DD-PBE0 on HSE06 geometries gives Ge on Ga's site next to Li on Ga's site in wurtzite GaN (P63mc) (charge +1, spin 1, about C1 symmetry, nucleus: Ga with 4 N at 1.93 to 1.95 Å, 1.95 Å from the atom with the most spin) an e²qQ/h for ⁶⁹Ga of 14.2 MHz and a site spin magnetisation (Voronoi-cell integration) of -0.004 electrons.